According to PBE+D3(BJ), a 2D form of MoS6W2 [Cm, monoclinic] (thickness of 2 layers) (remark: doubtful) has an electron affinity of 3.96 eV.
According to PBEsol, germanium(111) surface (hydrogen-terminated film, 6.7 Å thick) has an electron affinity of 4.14 eV.
According to WC, AsIn6P2Sb3(10-10) surface [P31m, trigonal] (6.7 Å thick) has an electron affinity of 4.20 eV.
At the HSE06@PBE level, a 2D form of Bi3SbTe6 [Cm, monoclinic] (thickness of 3 layers) (remark: doubtful) shows an electron affinity of 4.31 eV.
According to PBE0, InN2Sc(110) surface [P4/mmm, tetragonal] (6.8 Å thick) (remark: doubtful: the step to a band edge, which was taken from another method's bands, may not hold here) has an electron affinity of 3.08 eV.
According to PBEsol, cadmium metastannate(001) surface [C2/m, monoclinic] (21.6 Å thick) has an electron affinity of 6.56 eV.
In the lab, InP (F-43m) shows an electron affinity of 4.48 eV. At the PBE level, wurtzite indium phosphide(11-20) surface (4.2 Å thick) shows an electron affinity of 3.55 eV.
At the PBE+D3(BJ) level, a 2D form of 3R-molybdenum diselenide (1-layer) shows an electron affinity of 3.72 eV.
According to r²SCAN, a 2D form of vanadium tetrafluoride has an electron affinity of 6.85 eV.
Experiment gives MnO2 (β, P42/mnm) an electron affinity of 5.29 eV (pyrolytic, high vacuum after heat treatment). According to PBEsol, ramsdellite manganese dioxide(001) surface (4.6 Å thick) (remark: not the ground state) has an electron affinity of 5.92 eV.
According to PBE, antifluorite rubidium sulfide(111) surface [Fm-3m, cubic] (13.6 Å thick) has an electron affinity of 1.13 eV.
At the r²SCAN level, a 2D form of aluminum monoselenide [C2/m, monoclinic] (thickness of 2 layers) shows an electron affinity of 3.42 eV.
According to PBEsol, anticotunnite sodium sulfide(001) surface (4.2 Å thick) has an electron affinity of 1.37 eV.
At the r²SCAN level, a thin (0001)-oriented layer of alumina (around 13 angstroms thick, outermost aluminum swapped out for indium) shows an electron affinity of 2.10 eV.
At the PBE level, lithium aluminate(001) surface [P4_12_12, tetragonal] (14.1 Å thick) shows an electron affinity of 2.36 eV.
At the LDA level, AlAsGaN(11-20) surface [P3m1, trigonal] (7.0 Å thick) shows an electron affinity of 4.10 eV.
At the r²SCAN level, the (11-20) surface of MgCdSSe [P3m1] (8.3 Å film) shows an electron affinity of 3.66 eV.
According to HSE06@PBE, a 2D form of S3SeSn2 [P2_1/m, monoclinic] (thickness of 2 layers) has an electron affinity of 4.95 eV.
According to PBE+D3(BJ), a 2D form of hafnium diselenide [P6_3/mmc, hexagonal] (thickness of 2 layers) has an electron affinity of 5.56 eV.
At the PBEsol+D3 level, the (010) surface of La2S3 [Pnma] (6.1 Å film) shows an electron affinity of 3.09 eV.
According to SCAN, Al4AsGaP4(11-20) surface [R3m, rhombohedral] (5.8 Å thick) has an electron affinity of 5.06 eV.
At the PBE+D3(BJ) level, a sheet of BiSb3Te6 [Cm] (1 layer) shows an electron affinity of 4.21 eV.
As measured, HfO2 (phase not stated) has an electron affinity of 2.7 eV. According to PBE, tetragonal hafnium oxide(100) surface (5.4 Å thick) has an electron affinity of 2.21 eV.
Experiment gives AlN (P63mc) an electron affinity of 1.9 eV. According to LDA, zinc blende aluminum nitride(110) surface (18.5 Å thick) has an electron affinity of 3.09 eV.